According to r²SCAN+D3(BJ), a neutral Cd vacancy (site 1 of 2) in Mg2Cd2S3Te [R3m] (32-atom cell) (remark: doubtful) has a cell spin magnetic moment of 0.301 μB and a maximum spin magnetic moment on a single atom of 0.144 μB. At the DFT (PBEsol) level, the Zn_Ge defect (4-fold site) in Pt2YGe2 [Cmme] (1 out of 12) shows a mean density of states in a window of roughly ±0.4 eV centred on EF of 0.490 states/eV per atom. According to hybrid DFT (HSE06), a (010)-oriented film of PdMnTe4 (~8 Å slab cut parallel to {11-20} of the hexagonal parent structure, with Ni occupying the outermost Mn sites) has a calculated VBM–CBM gap of 0.00 eV. According to HISS, the InCr2Cl6(11-20) surface [P-31m] (t_film = 12.4 Å) has a magnetic moment per atom of 0.78 μB/atom. At the DFT (LDA) level, the (001) surface of Mg4YAg [Pmma] (15.3 Å film) shows a mean density of states in a window of roughly ±0.2 eV centred on EF of 0.643 states/eV per atom. According to r²SCAN-L, the V_Hf^0 defect in HfSc3Mg2 [P4/mmm] (supercell size: 24 atoms) has a mean density of states in a window of roughly ±0.4 eV centred on EF of 1.112 states/eV per atom. According to DFT (r2SCAN), the TeSe(001) surface [P212121] (t_film = 5.6 Å) has an electron affinity χ of 3.55 eV. According to DFT (r2SCAN), the Ru2CaCP(100) surface [Cmcm] (t_film = 5.7 Å) has a calculated VBM–CBM gap of 0.00 eV. According to SevenNet-0 (machine-learned potential), Co3Ga2Al2 [R-3m] has a formation enthalpy of -0.45 eV/atom. At the DFT (LDA) level, the Al_Ga defect (site 2 of 2) in trigonal Ga3Pu (1 out of 24) shows a mean density of states in a window of roughly ±0.4 eV centred on EF of 1.289 states/eV per atom, a cell spin magnetic moment of 0.010 μB and a maximum spin magnetic moment on a single atom of 4.820 μB. According to DFT (PBEsol), Gd2O2Te [I4/mmm] has a maximum spin magnetic moment on a single atom of 6.772 μB. At the DFT (PBEsol) level, YLaPo2 [P4/mmm] shows a calculated VBM–CBM gap of 0.00 eV.